Computed values

W(110) (clean surface), surface W atom (bonded to 10 W, and to F of the adsorbate; 0.1 Å above the adsorbate-free surface's top heavy atom; one of 3 alike) beside intact adsorbed SiF4, at a coverage of 0.88/nm² by PBEsol ΔSCF on r2SCAN+rVV10 geometries (remark: its lab check passed, but had no case like this; partly dissociated, with a bond stretched by over 18%; at best metastable, as a reacted form is lower) → Fermi-referenced W 4f7/2 XPS binding energy calibrated to a single measured peak 31.52 eV, W 4f7/2 binding energy shift relative to the substrate peak 0.12 eV
orthorhombic Hf0.5Zr0.5O2 between W(001) electrodes with 6.0 more O per nm², W atom (bonded to 3 O at 1.98 to 2.39 Å and 7 W at 2.75 to 3.31 Å; in the electrode's outer plane that the polarization points away from) in a stack by r2SCAN ΔSCF (remark: atoms' shifts narrowly missed their lab check; one small model of the interface; the stack has a lower, rebuilt form) → XPS binding energy of W 4f7/2 with respect to the Fermi level, calibrated to a single experimental line 31.91 eV, ΔBE (W 4f, vs. electrode-interior mean) 0.93 eV